Computed values

Q: What does DFT (PBEsol) give for tetragonal As2 Cu1 Pt1 Sr1 (100) (space group P4/nmm, #129) (6.5 Å thick layer)?
A: The surface energy γ is 0.94 J/m2.

Task: estimate the PET-MAD-S 1.6 (machine-learned potential) result for tetragonal Au1 Bi2 Ca1 (100) (space group P4/nmm, #129) (11.7 Å thick layer).
Answer: surface energy γ 0.53 J/m2

Q: What does r2SCAN meta-GGA give for B-Ta2O5 (110) (9.1 Å thick layer)?
A: The surface energy γ is 1.14 J/m2.

Q: What does r2SCAN meta-GGA give for trigonal Nb2 Ru1 (10-10) (space group P-3m1, #164) (15.6 Å thick layer)?
A: The surface energy γ is 2.71 J/m2.